{"formula": "the reaction Ta(NH)Br4* → Ta(NH)Br3* + Br* on N-terminated ε-TaN(10-11)", "xc": "rev-vdW-DF2", "Ta-Br bond length in the transition state (breaking bond) [Å]": 3.32, "absolute value of the transition-state imaginary frequency, frozen slab [1/cm]": 27, "net Bader charge on the adsorbate in the activated complex [e]": -1.27, "change in forward activation energy on including zero-point energy [eV]": -0.01}